Simulation summary

With PBEsol, we obtain for MnS (space group R-3m) (remark: doubtful) an energy of formation of -0.51 eV per atom. In the lab, MnS (α (alabandite), Fm-3m) shows a formation enthalpy of -205 kJ/mol (298.15 K).

Calculations on cubic Cs$_2$Fe$_2$O$_3$ (space group I2$_1$3) with PBE+U yield an energy of formation of -1.49 eV per atom.

Calculations on cubic Cr$_3$Te (space group Fm$\bar{3}$m) with PW91 (remark: doubtful) yield an energy of formation of 0.45 eV per atom.

Calculations on tetragonal ordered Si$_{0.5}$Ge$_{0.5}$O$_2$ (space group I4$_1$md) with PBEsol yield an energy of formation of -2.24 eV per atom.

With LDA, we obtain for orthorhombic ordered Hf$_{0.5}$Zr$_{0.5}$Si$_2$ (space group F222) (remark: doubtful: it includes the strain energy of another functional's geometry) an energy of formation of -0.63 eV per atom.

With MACE-MPA-0 (machine-learned potential), we obtain for hexagonal Hf$_3$Nb$_2$Al$_3$ (space group P6$_3$/mcm) an energy of formation of -0.35 eV per atom.

With PET-OMat-S (machine-learned potential), we obtain for hexagonal WZrN$_2$ (space group P6$_3$/mmc) an energy of formation of -0.82 eV per atom.

With SevenNet-l3i5 (machine-learned potential), we obtain for InRuSn4 (space group I4/mcm) an energy of formation of -0.05 eV per atom.

With r²SCAN, we obtain for InGaS2 (space group P4/mmm) an energy of formation of -0.47 eV per atom.

Calculations on tetragonal AlNbO$_4$ (space group P$\bar{4}$m2) with PBEsol yield an energy of formation of -2.71 eV per atom.

Calculations on NbMoSe3Te (space group P3m1) with PET-OMat-S (machine-learned potential) (remark: doubtful: it includes the strain energy of another functional's geometry) yield an energy of formation of -0.61 eV per atom.

With revPBE+D3(BJ), we obtain for trigonal ordered Sn$_{0.25}$Ge$_{0.75}$ (space group P3m1) an energy of formation of 0.05 eV per atom.

Calculations on WPtSi (space group Amm2) with revPBE (remark: doubtful: it includes the strain energy of another functional's geometry) yield an energy of formation of 0.05 eV per atom.

Calculations on Pt2InAs (space group Pmn21) with r²SCAN (remark: doubtful: it includes the strain energy of another functional's geometry) yield an energy of formation of -0.45 eV per atom.

Calculations on Bi2ScTiO6 (space group I4/m) with PW91 (remark: doubtful: it includes the strain energy of another functional's geometry) yield an energy of formation of -2.24 eV per atom.

With PBE+D3(BJ), we obtain for trigonal B$_3$AlN$_3$As (space group P3m1) (remark: doubtful: it includes the strain energy of another functional's geometry) an energy of formation of -0.80 eV per atom.

Calculations on tetragonal Rb$_2$PbCdF$_6$ (space group P4/mmm) with AM05 yield an energy of formation of -2.47 eV per atom.

With AM05, we obtain for tetragonal B$_2$Te$_5$ (space group I4/m) an energy of formation of 0.20 eV per atom.

With MACE-MPA-0 (machine-learned potential), we obtain for orthorhombic FeNi$_2$ (space group Cmcm) an energy of formation of -0.06 eV per atom.

Calculations on ScB2Sb3 (space group P-6m2) with LDA (remark: doubtful: it includes the strain energy of another functional's geometry) yield an energy of formation of 0.47 eV per atom.

With PBEsol, we obtain for rhombohedral HgAlO$_2$ (space group R$\bar{3}$m) an energy of formation of -1.86 eV per atom.

With LDA, we obtain for trigonal B$_5$AlN$_5$P (space group P3m1) an energy of formation of -0.96 eV per atom.

With PBEsol, we obtain for cubic NaNbO$_3$ an energy of formation of -2.54 eV per atom. As measured, NaNbO3 (Pbcm) has a formation enthalpy of -1315.9 kJ/mol, or -2.7277 eV/atom (298 K).

With RPBE, we obtain for TiNbSi2 (space group Pmm2) (remark: doubtful: it includes the strain energy of another functional's geometry) an energy of formation of -0.40 eV per atom.

Calculations on ScTaO4 (space group P-1) with LAK (remark: doubtful: it includes the strain energy of another functional's geometry) yield an energy of formation of -3.54 eV per atom.

With r²SCAN, we obtain for Co3NPb (space group Pm-3m) (remark: doubtful) an energy of formation of 0.22 eV per atom.

Calculations on LaSbN2Cl2 (space group Pmm2) with PBE+D3(BJ) yield an energy of formation of -0.72 eV per atom.

Calculations on BCo4Nd (space group P6/mmm) with PBE yield an energy of formation of -0.22 eV per atom.

Calculations on tetragonal Rb$_3$TiF$_7$ (space group P4/mbm) with PBE yield an energy of formation of -3.15 eV per atom.

Calculations on ScAl3O6 (space group R3) with PBE yield an energy of formation of -3.10 eV per atom.

Calculations on trigonal ordered MnS$_{0.5}$Se$_{0.5}$ (space group P3m1) with PBEsol (remark: doubtful) yield an energy of formation of -0.26 eV per atom.

Calculations on monoclinic MoSnTe$_4$ (space group P2/m) with LDA (remark: doubtful: it includes the strain energy of another functional's geometry) yield an energy of formation of -0.08 eV per atom.